DFT results

With harmonic transition-state theory on rev-vdW-DF2, we obtain for the reaction Mo(CH3)Cp2Cl* → MoCp2Cl* + CH3* on Mo(110) (remark: this method missed its lab check on barriers; the barrier may be far too high, as the path may not begin at the reactant's lowest pose; no saddle was found on the path) a decadic logarithm of the forward rate coefficient in s⁻¹ at 200 °C of 7.1, a decadic logarithm of the forward rate coefficient in s⁻¹ at 300 °C of 8.1, a decadic logarithm of the forward rate coefficient in s⁻¹ at 400 °C of 8.8 and a log10 of the reverse reaction rate per site in s⁻¹ at unit coverages and 300 °C of 5.6. With harmonic transition-state theory on rev-vdW-DF2, we obtain for the surface reaction CF3C(O)O_ads → CF3CO_ads + O_ads on single-crystal Rh(211) (remark: this method missed its lab check on barriers) a decadic logarithm of the forward rate coefficient in s⁻¹ at 200 °C of -0.5, a decadic logarithm of the forward rate coefficient in s⁻¹ at 300 °C of 1.7, a decadic logarithm of the forward rate coefficient in s⁻¹ at 400 °C of 3.3 and a log10 of the reverse reaction rate per site in s⁻¹ at unit coverages and 300 °C of 3.4. With harmonic transition-state theory on rev-vdW-DF2, we obtain for the surface reaction RuO3_ads → RuO2_ads + O_ads on single-crystal Ru(0001) (remark: this method missed its lab check on barriers; the saddle has no imaginary mode on a rigid slab) a decadic logarithm of the forward rate coefficient in s⁻¹ at 200 °C of 9.2, a decadic logarithm of the forward rate coefficient in s⁻¹ at 300 °C of 9.8, a decadic logarithm of the forward rate coefficient in s⁻¹ at 400 °C of 10.3, a log10 of the reverse reaction rate per site in s⁻¹ at unit coverages and 300 °C of 3.5 and a log10 of the fraction of gas-phase collisions with the surface that lead to reaction at 300 °C of 0.0. With harmonic transition-state theory on r2SCAN+rVV10//rev-vdW-DF2, we obtain for CH3O* → CH3* + O* on the Al-terminated RuAl(100) surface (remark: the same calculation in rev-vdW-DF2 missed its lab check on barriers) a decadic logarithm of the forward rate coefficient in s⁻¹ at 200 °C of -3.9, a decadic logarithm of the forward rate coefficient in s⁻¹ at 300 °C of -0.7, a decadic logarithm of the forward rate coefficient in s⁻¹ at 400 °C of 1.5 and a log10 of the reverse reaction rate per site in s⁻¹ at unit coverages and 300 °C of -7.1. Calculations on Al(CH3)3(ads) → Al(CH3)2(ads) + CH3(ads) on θ-CuAl2(001) (Al termination, CH3 precoverage 4.1 nm⁻²) (surface cell area 1.46 nm²) with harmonic transition-state theory on optB88-vdW//rev-vdW-DF2 (remark: the same calculation in rev-vdW-DF2 missed its lab check on clean surfaces' barriers; the surface itself rearranges; the saddle has no imaginary mode on a rigid slab; may be too fast, as any rise to the separated fragments isn't counted) yield a decadic logarithm of the forward rate coefficient in s⁻¹ at 200 °C of 6.9, a decadic logarithm of the forward rate coefficient in s⁻¹ at 300 °C of 7.7 and a decadic logarithm of the forward rate coefficient in s⁻¹ at 400 °C of 8.2. Calculations on the reaction Al(CH3)3Br* → Al(CH3)2Br* + CH3* on Al/Sc-terminated Al3Sc(111) with harmonic transition-state theory on r2SCAN+rVV10//rev-vdW-DF2 (remark: the same calculation in rev-vdW-DF2 missed its lab check on barriers; an adsorbate has partly split; an earlier saddle may be higher) yield a decadic logarithm of the forward rate coefficient in s⁻¹ at 200 °C of 8.9, a decadic logarithm of the forward rate coefficient in s⁻¹ at 300 °C of 9.3 and a decadic logarithm of the forward rate coefficient in s⁻¹ at 400 °C of 9.7. Calculations on the reaction CH3CNHCH3* → CH3CNHCH2* + H* on Ni-terminated δ-Ni2Si(100) (axes b < a < c) with harmonic transition-state theory on rev-vdW-DF2 (remark: this method missed its lab check on barriers) yield a decadic logarithm of the forward rate coefficient in s⁻¹ at 200 °C of 6.1, a decadic logarithm of the forward rate coefficient in s⁻¹ at 300 °C of 7.2, a decadic logarithm of the forward rate coefficient in s⁻¹ at 400 °C of 8.0 and a log10 of the reverse reaction rate per site in s⁻¹ at unit coverages and 300 °C of 8.2. Calculations on the reaction SiH2Cl* → SiHCl* + H* on Si-terminated MnP-type RhSi(011) (axes b < a < c) with harmonic transition-state theory on RPBE//rev-vdW-DF2 yield a decadic logarithm of the forward rate coefficient in s⁻¹ at 200 °C of 10.1, a decadic logarithm of the forward rate coefficient in s⁻¹ at 300 °C of 10.7, a decadic logarithm of the forward rate coefficient in s⁻¹ at 400 °C of 11.2 and a log10 of the reverse reaction rate per site in s⁻¹ at unit coverages and 300 °C of 9.1. With harmonic transition-state theory on RPBE//rev-vdW-DF2, we obtain for the reaction Ni(tmeda)Cl2* → Ni(CH3N(CH2)CH2CH2N(CH3)CH3)Cl2* + H* on Ni/Si-terminated NiSi(111) (tmeda: tetramethylethylenediamine) (remark: may be bound too weakly, as this method favours another spin; it probably has a faster way to split) a decadic logarithm of the forward rate coefficient in s⁻¹ at 200 °C of -6.9, a decadic logarithm of the forward rate coefficient in s⁻¹ at 300 °C of -3.6, a decadic logarithm of the forward rate coefficient in s⁻¹ at 400 °C of -1.3, a log10 of the reverse reaction rate per site in s⁻¹ at unit coverages and 300 °C of -14.7 and a log10 of the fraction of gas-phase collisions with the surface that lead to reaction at 300 °C of -16.8. With harmonic transition-state theory on optB88-vdW//rev-vdW-DF2, we obtain for the reaction MoF5* + SiI3* → MoF4* + SiFI3* on the Si-terminated tetragonal MoSi2(112) surface (remark: the same calculation in rev-vdW-DF2 missed its lab check on barriers; only an estimate, as no saddle converged) a log10 of the forward rate coefficient in s⁻¹ per surface site at 200 °C, for unit coverages of the reactants of -14.0, a log10 of the forward rate coefficient in s⁻¹ per surface site at 300 °C, for unit coverages of the reactants of -9.1 and a log10 of the forward rate coefficient in s⁻¹ per surface site at 400 °C, for unit coverages of the reactants of -5.7. Calculations on the reaction Rh(acac)(CO)2* → Rh(acac)(CO)* + CO* on Al/Rh-terminated RhAl(110) (acac: acetylacetonate) with harmonic transition-state theory on r2SCAN+rVV10//rev-vdW-DF2 (remark: the same calculation in rev-vdW-DF2 missed its lab check on barriers) yield a decadic logarithm of the forward rate coefficient in s⁻¹ at 200 °C of 8.2, a decadic logarithm of the forward rate coefficient in s⁻¹ at 300 °C of 9.2, a decadic logarithm of the forward rate coefficient in s⁻¹ at 400 °C of 10.0, a log10 of the reverse reaction rate per site in s⁻¹ at unit coverages and 300 °C of 1.5 and a log10 of the fraction of gas-phase collisions with the surface that lead to reaction at 300 °C of 0.0. Calculations on the reaction iPr-dad* → CH3CH(CH3)NCHCNCH(CH3)CH3* + H* on Si-terminated CoSi2(111) (iPr-dad: 1,4-diisopropyl-1,4-diazabutadiene) with harmonic transition-state theory on rev-vdW-DF2 (remark: this method missed its lab check on barriers; the barrier may be too low, as DFT didn't follow the whole path) yield a decadic logarithm of the forward rate coefficient in s⁻¹ at 200 °C of 9.5, a decadic logarithm of the forward rate coefficient in s⁻¹ at 300 °C of 10.3, a decadic logarithm of the forward rate coefficient in s⁻¹ at 400 °C of 10.9, a log10 of the reverse reaction rate per site in s⁻¹ at unit coverages and 300 °C of 7.0 and a log10 of the fraction of gas-phase collisions with the surface that lead to reaction at 300 °C of 0.0. Calculations on the reaction MoF5* + Si* → MoF4* + SiF* on Si-terminated Mo3Si(110) with harmonic transition-state theory on RPBE//rev-vdW-DF2 (remark: the path may rise further; only an estimate, as no saddle converged) yield a log10 of the forward rate coefficient in s⁻¹ per surface site at 200 °C, for unit coverages of the reactants of 3.8, a log10 of the forward rate coefficient in s⁻¹ per surface site at 300 °C, for unit coverages of the reactants of 5.4 and a log10 of the forward rate coefficient in s⁻¹ per surface site at 400 °C, for unit coverages of the reactants of 6.5. With harmonic transition-state theory on optB88-vdW//rev-vdW-DF2, we obtain for the surface reaction CH2CO_ads → CH2C_ads + O_ads on single-crystal Ir(111) (remark: the same calculation in rev-vdW-DF2 missed its lab check on barriers) a decadic logarithm of the forward rate coefficient in s⁻¹ at 200 °C of -1.0, a decadic logarithm of the forward rate coefficient in s⁻¹ at 300 °C of 1.5, a decadic logarithm of the forward rate coefficient in s⁻¹ at 400 °C of 3.2, a log10 of the reverse reaction rate per site in s⁻¹ at unit coverages and 300 °C of -0.4 and a log10 of the fraction of gas-phase collisions with the surface that lead to reaction at 300 °C of -2.0. Calculations on the reaction SiICH2CHCH2* → CH2CHCH2* + SiI* on Si-terminated PtSi(011) (axes b < a < c) with harmonic transition-state theory on rev-vdW-DF2 (remark: this method missed its lab check on barriers) yield a decadic logarithm of the forward rate coefficient in s⁻¹ at 200 °C of 7.7, a decadic logarithm of the forward rate coefficient in s⁻¹ at 300 °C of 8.8, a decadic logarithm of the forward rate coefficient in s⁻¹ at 400 °C of 9.6 and a log10 of the reverse reaction rate per site in s⁻¹ at unit coverages and 300 °C of 10.2. With harmonic transition-state theory on optB88-vdW//rev-vdW-DF2, we obtain for the elementary step SiC* → C* + Si* on IrAl(110) (Al/Ir-terminated) (remark: the same calculation in rev-vdW-DF2 missed its lab check on barriers) a decadic logarithm of the forward rate coefficient in s⁻¹ at 200 °C of 7.2, a decadic logarithm of the forward rate coefficient in s⁻¹ at 300 °C of 8.2, a decadic logarithm of the forward rate coefficient in s⁻¹ at 400 °C of 8.9 and a log10 of the reverse reaction rate per site in s⁻¹ at unit coverages and 300 °C of 6.5. Calculations on the reaction Ti(N(CH3)2)2(NH2)* → Ti(N(CH3)2)2(NH)* + H* on N/Ti-terminated TiN(100) with harmonic transition-state theory on optB88-vdW//rev-vdW-DF2 (remark: the same calculation in rev-vdW-DF2 missed its lab check on barriers) yield a decadic logarithm of the forward rate coefficient in s⁻¹ at 200 °C of 3.9, a decadic logarithm of the forward rate coefficient in s⁻¹ at 300 °C of 5.5, a decadic logarithm of the forward rate coefficient in s⁻¹ at 400 °C of 6.6 and a log10 of the reverse reaction rate per site in s⁻¹ at unit coverages and 300 °C of 5.8. Calculations on CH2CHN* → CHCHN* + H* on Al/Ni-terminated NiAl(110) with harmonic transition-state theory on r2SCAN+rVV10//rev-vdW-DF2 (remark: the same calculation in rev-vdW-DF2 missed its lab check on barriers) yield a decadic logarithm of the forward rate coefficient in s⁻¹ at 200 °C of 7.2, a decadic logarithm of the forward rate coefficient in s⁻¹ at 300 °C of 8.2, a decadic logarithm of the forward rate coefficient in s⁻¹ at 400 °C of 8.9 and a log10 of the reverse reaction rate per site in s⁻¹ at unit coverages and 300 °C of 7.8. With harmonic transition-state theory on r2SCAN+rVV10//rev-vdW-DF2, we obtain for the surface reaction Al(CH3CH(CH2)CH3)3(ads) + Ta(CH3)3Cl2(ads) → Al(CH3CH(CH2)CH3)3Cl(ads) + Ta(CH3)3Cl(ads) on Al-terminated Al3Ta(110) (remark: the same calculation in rev-vdW-DF2 missed its lab check on barriers; an adsorbed state has a lower form, perhaps behind a barrier; a lower minimum lies just before the saddle) a log10 of the forward rate coefficient in s⁻¹ per surface site at 200 °C, for unit coverages of the reactants of 12.9, a log10 of the forward rate coefficient in s⁻¹ per surface site at 300 °C, for unit coverages of the reactants of 12.4 and a log10 of the forward rate coefficient in s⁻¹ per surface site at 400 °C, for unit coverages of the reactants of 12.1. With harmonic transition-state theory on optB88-vdW//rev-vdW-DF2, we obtain for scission of surface-bound Co(CH2CCH2)(CO) into surface-bound Co(CH2CCH2) and CO on Co(0001) (remark: the same calculation in rev-vdW-DF2 missed its lab check on barriers) a decadic logarithm of the forward rate coefficient in s⁻¹ at 200 °C of 8.6, a decadic logarithm of the forward rate coefficient in s⁻¹ at 300 °C of 9.4, a decadic logarithm of the forward rate coefficient in s⁻¹ at 400 °C of 10.0 and a log10 of the reverse reaction rate per site in s⁻¹ at unit coverages and 300 °C of 11.3. With harmonic transition-state theory on rev-vdW-DF2, we obtain for the reaction SiCl3F* → SiCl3* + F* on Si-terminated C49-TiSi2(021) (axes a < c < b) (remark: this method missed its lab check on barriers; DFT didn't follow the whole path) a decadic logarithm of the forward rate coefficient in s⁻¹ at 200 °C of 6.7, a decadic logarithm of the forward rate coefficient in s⁻¹ at 300 °C of 7.6, a decadic logarithm of the forward rate coefficient in s⁻¹ at 400 °C of 8.3, a log10 of the reverse reaction rate per site in s⁻¹ at unit coverages and 300 °C of 2.8 and a log10 of the fraction of gas-phase collisions with the surface that lead to reaction at 300 °C of -5.8.